beta-Si3N4 (0001) with 6.0 OH and 6.0 NH groups per nm², reaction O-H* + Mo(C6H6)2 → O-Mo(C6H6)(C6H6·H)*, 1.50 nm² supercell by optB88-vdW//r²SCAN+rVV10 (remark: not checked against measurements; a structure isn't fully relaxed; the slab has a lower form) => reaction energy (from the separated reactants to the adsorbed products) -0.46 eV
bare Ru(0001), reaction Ru(tmm)(CO)3 → Ru(tmm)(CO)2* + CO* (Ru(tmm)(CO)3 = tricarbonyl(trimethylenemethane)ruthenium) at a full inhibitor layer of 1,2,4-triazole (bound by triazole → C2H3N3*; 3.8 per nm²), 1.57 nm² cell by optB88-vdW//r²SCAN+rVV10 (remark: not checked against measurements; the inhibitors move aside, over an unknown barrier) => reaction energy (from the separated reactants to the adsorbed products) -1.05 eV
borophosphosilicate glass with three B and two P to 14 Si (modelled as Si28B6P4O75), reaction P-O + H2 → P-H + H-O of one molecule with one P-O bond, at one 1.57 Å bond picked as typical, with the attacked P bonded to 4 O, and the leaving O to 1 P and 1 Si at an angle of 128° to the bond by PBE0-D3(BJ) on r²SCAN+rVV10 geometries (remark: the same calculation in r2SCAN+rVV10 missed its lab check on reaction energies; the glass is a bond-switching model) => reaction energy (from the free gas and the empty glass, negative if favourable) 0.47 eV
the reaction CH3C(CH2)CH3* → CH3C(CH2)CH2* + H* on Ru/Si-terminated CsCl-type RuSi(110) by RPBE//rev-vdW-DF2 (remark: not checked against measurements) => reaction energy (each species adsorbed separately) 0.30 eV
fluorinated monoclinic HfO2(001), with 7.6 bridging F per nm², etch step *HfF2 + HF(g) → *HfF2-F + H (on 1 O) (HF splitting its H-F bond), 1.06 nm² surface cell by rev-vdW-DF2//r²SCAN+rVV10 (remark: not checked against measurements; the surface is metastable, as it has a lower form) => reaction energy (from the separated reactants to the product) -1.43 eV
Si0.75Ge0.25(001)-(2×1):H, with the reaction site excluded from the H coverage, reaction Cl* + H* → HCl(g) (recombinative desorption) at the two atoms of one dimer (Si-Cl and Si-H), 2.41 nm² surface cell by RPBE//r²SCAN+rVV10 (remark: not checked against measurements; one random arrangement of the alloy) => reaction energy (to the separated products) 2.46 eV, reaction energy (to the adsorbed products, before desorption) 2.42 eV, desorption energy of the gaseous product 0.05 eV
reaction Ir(EtCp)(cod)* → Ir(cyclo[CCH2CH2CHCHCH2CH2CH])(EtCp)* + H* on Ir(211), cod: 1,5-cyclooctadiene by r²SCAN+rVV10//rev-vdW-DF2 (remark: this method puts whole depositions too far uphill) => reaction energy (each species adsorbed separately) -1.72 eV
reaction Rh(acac)3* → Rh(CH3C(O)CHC(CH2)O)(acac)2* + H* on Rh(111) precovered with 23.5 B per nm², 1.57 nm² cell, acac: acetylacetonate by optB88-vdW//rev-vdW-DF2 (remark: this method puts whole depositions too far uphill; the surface itself rearranges; the layer rearranges into a higher form than its reference, and a lower one may exist; the layer has a lower arrangement that the search missed; the search may have missed a lower arrangement of the layer) => reaction energy (each species adsorbed separately) -2.82 eV
Mo (110), bare, reaction Mo(CO)6 → Mo(CO)5* + CO* at a full inhibitor layer of C6H6 (bound by C6H6 → C6H5* + ½ H2; 2.6 per nm²), 1.54 nm² supercell by optB88-vdW//r²SCAN+rVV10 (remark: not checked against measurements; the inhibitors move aside, over an unknown barrier) => reaction energy (from the separated reactants to the adsorbed products) -1.67 eV
reaction Mo(Cp)* → Mo(cyclo[CCHCHCHCH])* + H* on Si-terminated hexagonal MoSi2(10-11) by RPBE//rev-vdW-DF2 (remark: this method puts whole depositions too far uphill) => reaction energy (each species adsorbed separately) 0.18 eV
bare TiN(100), reaction HfCp2Cl2 → C10H9Cl2Hf* + H* (by C-H scission, with the H going to the surface's N; HfCp2Cl2 = dichlorobis(cyclopentadienyl)hafnium), 1.16 nm² cell by rev-vdW-DF2//r²SCAN+rVV10 (remark: not checked against measurements) => reaction energy (from the separated reactants to the adsorbed products) -0.47 eV
monoclinic ZrO2(-111) with 4.5 bridging OH nm⁻², etch step *Zr + *OH + HCl(g) → *Zr-Cl + H2O(g) (HCl turning OH into H2O), 1.33 nm² surface cell by rev-vdW-DF2//r²SCAN+rVV10 (remark: not checked against measurements) => reaction energy (from the separated reactants to the separated products) -0.47 eV, reaction energy (from the separated reactants to the separated products, at the best site found) -0.57 eV, reaction energy (from the separated reactants to the adsorbed products, before desorption) -1.59 eV, desorption energy of the gaseous product 1.12 eV
x = 1.75 composition of a-SiOₓ modeled by Si40O70, reaction Si-O + HF → Si-F + H-O of one molecule with one Si-O bond, mean of representative bonds, n = 3 by PBE0-D3(BJ) on r²SCAN+rVV10 geometries (remark: the same calculation in r2SCAN+rVV10 missed its lab check on reaction energies; the glass is a bond-switching model; at some sites the attacked bond doesn't fully break) => reaction energy (from the free gas and the empty glass, negative if favourable) 0.64 eV
organosilicate glass (SiCOH) with CH3/Si = 1/3 (Si30C10O55H30 model), reaction Si-O + H2O → Si-OH + H-O of one molecule with one Si-O bond, one typical bond, r = 1.6 Å, θ(Si–O–Si) = 145°, nearest neighbors of attacked Si: 4 O, of leaving O: 2 Si by r²SCAN on r²SCAN+rVV10 geometries (remark: the same calculation in r2SCAN+rVV10 missed its lab check on reaction energies; the glass is a bond-switching model) => reaction energy (from the free gas and the empty glass, negative if favourable) 0.45 eV
the reaction CO2* → CO* + O* on Al/Rh-terminated RhAl(110) by rev-vdW-DF2 (remark: not checked against measurements) => reaction energy (each species adsorbed separately) -1.19 eV
(111) surface of platinum carrying 0.9 Cl per nm² on the terrace, etch step *Pt + *Cl → PtCl(g) (the Pt is an adatom, and takes Cl from the terrace), 1.07 nm² surface cell by r²SCAN+rVV10 (remark: not checked against measurements; its electronic state is in doubt; the open-shell product is less sure) => reaction energy (to the separated products) 4.17 eV, desorption energy of the gaseous product 4.53 eV, desorption energy of the gaseous product (from its lowest adsorbed form found) 4.67 eV